First-principles data

a-InGaZnO4 (cooling rate 3 K/ps), O atom (bonded to 1 In, 1 Ga and 2 Zn; 3.57 Å from the defect) at interstitial H (charge +1; as a hydroxyl; nearest metals Zn at 2.4 Å, Zn at 2.5 Å, In at 2.7 Å, Ga at 2.7 Å and Zn at 2.8 Å) by HSE06 on r²SCAN geometries (remark: such values missed their lab check; a learned potential made the glass; includes a lasting rearrangement of the glass) -> ¹⁷O quadrupolar coupling constant C_Q 1.29 MHz